First-principles data

With r2SCAN+rVV10, we obtain for Pb on N's site in free-standing monolayer h-BN a most stable charge with Fermi level in mid gap of 0.00 e.